transition-state theory on HSE06-D3(BJ)//r²SCAN+rVV10 predicts that the etch step (*Si)2(*SiF)SiF + H2O(g) → (*Si)2SiF(OH) + *SiHF (H2O breaking the Si-Si dimer bond) on Si(100)(2×1) with two F atoms per dimer (one on each Si) (in-plane cell area of 1.18 nm²) (remark: r2SCAN+rVV10 missed its lab check on barriers) has a log₁₀ of the barrier-crossing rate (s⁻¹ per free site) from the gas phase at 25 °C and 1 Torr of -9.5, a log₁₀ of the barrier-crossing rate (s⁻¹ per free site) from the gas phase at 250 °C and 1 Torr of -4.4, a log₁₀ of the barrier-crossing rate (s⁻¹ per free site) from the gas phase at 600 °C and 1 Torr of -1.6, a base-10 logarithm of the first-order rate constant in s⁻¹ for reaction of the adsorbed reactant at 25 °C of -6.0, a base-10 logarithm of the first-order rate constant in s⁻¹ for reaction of the adsorbed reactant at 250 °C of 1.6 and a base-10 logarithm of the first-order rate constant in s⁻¹ for reaction of the adsorbed reactant at 600 °C of 5.7. transition-state theory on HSE06-D3(BJ)//r²SCAN+rVV10 with a ωB97M-V cluster correction gives the etch step (*O)2SiF2 + CF4(g) → (*O)SiF3 + *OCF3 (CF4 breaking the Si-O back bond) on amorphous SiO2 with 4.1 F per nm² (at the Si that starts bonded to F at 1.56, F at 1.58, O at 1.60 and O at 1.61 Å, whose 1.61 Å bond breaks, 1.45 nm² cell) (remark: r2SCAN+rVV10 missed its lab check on barriers; one patch of a glass that a learned potential made; one site of one small amorphous model; the surface is metastable, as it has a lower form) a log₁₀ of the barrier-crossing rate (s⁻¹ per free site) from the gas phase at 25 °C and 1 Torr of -51.9, a log₁₀ of the barrier-crossing rate (s⁻¹ per free site) from the gas phase at 250 °C and 1 Torr of -28.8, a log₁₀ of the barrier-crossing rate (s⁻¹ per free site) from the gas phase at 600 °C and 1 Torr of -16.3, a base-10 logarithm of the first-order rate constant in s⁻¹ for reaction of the adsorbed reactant at 25 °C of -45.0 and a base-10 logarithm of the first-order rate constant in s⁻¹ for reaction of the adsorbed reactant at 250 °C of -20.6.